Simulation summary

At the r²SCAN level, Al4SiGe3P4 (space group Cm) (+2% biaxial strain in the (001) plane) shows a minimum optical phonon frequency ω_min at the Γ point (imaginary modes negative) of 75.89 cm^-1.
At the rVV10 level, VS2 (space group R3m, #160) (-3.6% strain along [1-100], no Poisson relaxation) shows a minimum optical phonon frequency ω_min at the Γ point (imaginary modes negative) of 203.2 cm^-1.
At the PET-MAD-S 1.6 (machine-learned potential) level, Sb2SO6 (space group C2/c, #15) (-1.5% equibiaxial strain in (010)) shows a strain-induced change in total energy of 1.059 meV per atom and an average in-plane normal stress (+ tensile, − compressive) of -0.809 GPa.
At the r²SCAN level, PdCuAl2 (space group P4/mmm, #123) shows a volume per atom of 13.6 Å³ per atom.